Computed values

[r²SCAN ΔSCF on r²SCAN+rVV10 geometries] OH-terminated m-HfO2(-111) (terminal OH: 2.3 nm⁻², bridging OH: 2.3 nm⁻²), Cl atom (bonded to Hf of the surface) of reacted WCl6 (split into Cl5W (on Hf and O) and Cl (on Hf)), θ = 0.76 nm⁻² (remark: not checked against measurements; other products may be lower): Cl 2p3/2 binding energy minus that of Cl bonded to W in gaseous WCl6 = -2.95 eV, ΔBE_initial(Cl 2p3/2) vs. Cl bonded to W in WCl6(g) = -2.41 eV, final-state component ΔE_final of the Cl 2p3/2 shift from Cl bonded to W in WCl6 gas = -0.54 eV